Calculated properties

ilmenite-type LiTaO3 (space group R-3) by HSE06 => theoretical smallest direct gap 6.12 eV; vs lab value: LiTaO3 (R3c): smallest direct gap 4.9 eV (298 K)
SrAlGeH (space group R-3m) by r2SCAN+rVV10 => ΔE_f -0.54 eV per atom
EuSi2F (space group R-3m) by r²SCAN => ρ 4.81 g/cm3, energy relative to competing phases 96 meV per atom, cohesive energy of the solid 4.75 eV per atom, D(E_F) 0.12 per eV per atom
ZnTe with 1% ZnSe, doped with 10^19.93 cm⁻³ P and 10^19.3 cm⁻³ Cl, grown at 1000 °C with anion share 0.32 by VASP (PBEsol) => log₁₀ of the free-hole density n_h in cm⁻³ 19.81, acceptor level above the valence band maximum 0.0453 eV, log₁₀ of the solubility C_sol in cm⁻³ 20.30, supersaturation expressed as a chemical potential difference 0.176 eV